* Ta3AlC2 MAX phase, point defect Mg(Al), Mg doping level: 12.5%: PBEsol density of states N(E) averaged over approximately E_F ± 0.4 eV 0.242 states/eV per atom
* Sr2CoCuP2 [P-6m2, No. 187], (11-20) facet, film thickness 7.8 Å: PBEsol density of states N(E) averaged over approximately E_F ± 0.2 eV 0.381 states/eV per atom, maximum site-projected spin moment 0.000 μB, electron spin polarization in an energy window around E_F -37.00 %
* CsRbAuP [Ama2, No. 40], point defect Cs(Rb)^0, 32-atom simulation cell, with respect to the elemental phases: HSE06 (remark: doubtful: it includes the strain energy of another functional's geometry) E_form 0.00 eV
* elpasolite Rb2NaAlF6 [Fm-3m, No. 225], point defect As(Al), substitution level 1/4: HSE06 computed largest eigenvalue gap in the neighborhood of the Fermi level 6.548 eV, computed energy of the lowest unoccupied state relative to the highest occupied state 6.548 eV
* ScTi2Zn6 [P6/mmm, No. 191], (10-10) facet, film thickness 19.1 Å: r²SCAN average nearest-neighbor distance 2.584 Å, slab thickness d between the centres of the outermost atoms 17.36 Å, shortest interatomic contact 2.403 Å
* FeCoTe4 [P2/m, No. 10], atomically thin sheet, 2 ML: HSE12 net magnetic moment μ 0.36 μB per atom
* Mg3Sc4Rh [P4/mmm], (110) surface, 4.6 Å film: r²SCAN average nearest-neighbor distance 2.850 Å, slab thickness d between the centres of the outermost atoms 2.292 Å, shortest interatomic contact 2.576 Å
* NaTlSbCl6 [P312, No. 149], point defect Tl(i)^0, 27-atom simulation cell, with respect to the elemental phases: SevenNet-l3i5 (machine-learned potential) E_form -1.87 eV
* In4Se3S [R3m], Sn substituting for In (site 1 of 4), 1 in 16: LDA (remark: doubtful: it includes the strain energy of another functional's geometry) ΔE_sub 1.25 eV
* Hf3AlN [Cmcm, No. 63], point defect Cd(Hf) (14-fold site), substitution level 1/18: r²SCAN lattice parameter a 3.277 Å, cell parameter along the b axis 11.37 Å, unit cell dimension c 8.973 Å, average distance from the dopant site to its 2 nearest neighbors 2.447 Å, change in average atomic volume 0.573 %
* MgZn5S5Se [Pm, No. 6], point defect Ga(Zn) (site 3 of 5), substitution level 1/20: r²SCAN lattice parameter a 6.728 Å, cell parameter along the b axis 3.890 Å, unit cell dimension c 9.528 Å, average distance from the dopant site to its 4 nearest neighbors 2.435 Å, change in average atomic volume 0.975 %
* CuCdHgAlS4 [I-4]: HSEsol computed band gap 1.66 eV
* In2SeS [Pmn2_1, No. 31], (110) facet, film thickness 3.8 Å: r²SCAN electron affinity (EA) 4.39 eV
* Zr3MoVRuSi3 [Pm, No. 6]: PET-OMat-S (machine-learned potential) cell volume per atom 16.4 Å^3/atom
* Ca4BiTe2Br [I4/mmm], (100) surface, 6.3 Å film: HISS+SOC computed band gap 2.13 eV
* GaB4P5 [R3m], neutral Ga interstitial, 40-atom cell, from the pure elements: LDA (remark: doubtful: it includes the strain energy of another functional's geometry) E_form 3.81 eV
* Co3Ga2Al2 [R-3m, No. 166], (0001) facet, film thickness 19.2 Å: LDA (remark: doubtful: it includes the strain energy of another functional's geometry) surface energy per unit area 1.71 J m-2
* LaScIn [P4/nmm, No. 129], (100) facet, film thickness 9.4 Å: HSE06 (remark: doubtful: the cells may differ in a second way, such as a distortion that only some of them made, so their differences needn't come from the stated change) density of states N(E) averaged over approximately E_F ± 0.2 eV 0.972 states/eV per atom
* Sc2FePt [P4/mmm, No. 123]: r2SCAN+rVV10 density of states N(E) averaged over approximately E_F ± 0.2 eV 0.203 states/eV per atom
* NbRh, (001)-cut slab, ~11 Å thick: BLYP density of states N(E) averaged over approximately E_F ± 0.2 eV 0.835 states/eV per atom
* HfAlC2 [P4/mmm, No. 123]: optB88-vdW density of states N(E) averaged over approximately E_F ± 0.2 eV 0.608 states/eV per atom, ⟨v_F⟩ 4.285 10⁵ m/s
* ScPd7Ge2, (100)-cut slab, roughly 8 angstroms thick, using the ordered phase's crystallographic axes: PBEsol density of states N(E) averaged over approximately E_F ± 0.2 eV 0.397 states/eV per atom
* MnSnS4 [P2/m], sheet, 1 layer: r2SCAN+rVV10 net magnetic moment μ 0.50 μB per atom
* NiAs-type magnesium telluride [P6_3/mmc, No. 194], point defect Fe(Mg), substitution level 1/36: ωB97X total spin moment m_s of the cell 4 μB, maximum site-projected spin moment 3.528 μB
* TiSnTaS6 [Cm], neutral Sn interstitial, 27-atom cell: r2SCAN+D3(BJ) density of states N(E) averaged over approximately E_F ± 0.4 eV 0.403 states/eV per atom
* cadmium carbodiimide [R-3m, No. 166], point defect Mn(Cd), Mn doping level: 25%: TM total spin moment m_s of the cell 1 μB, maximum site-projected spin moment 0.918 μB
* Cr2TeO6 [P42/mnm], (001) surface, 13.7 Å film: r2SCAN+rVV10 electron affinity (EA) 6.01 eV
* NpCuPO [P4/nmm, No. 129], (100) facet, film thickness 7.4 Å: PBEsol density of states N(E) averaged over approximately E_F ± 0.2 eV 1.632 states/eV per atom, electron spin polarization in an energy window around E_F 91.68 %, maximum site-projected spin moment 2.736 μB
* TiPtCuAl [F-43m, No. 216], (110) facet, film thickness 10.8 Å: PBEsol work function 4.39 eV
* TaNbMnB4 [Imm2, No. 44]: PBEsol computed band gap 0.00 eV
* Y2AuP2O [C2/m, No. 12], point defect F(O), substitution level 1/6: HSE06 density of states N(E) averaged over approximately E_F ± 0.4 eV 0.117 states/eV per atom
* CaSn2O4 [Imma, No. 74], point defect As(Sn) (2-fold site), As doping level: 8.33%: HSE06 computed largest eigenvalue gap in the neighborhood of the Fermi level 1.786 eV, computed energy of the lowest unoccupied state relative to the highest occupied state 1.786 eV, total spin moment m_s of the cell 1 μB, maximum site-projected spin moment 0.203 μB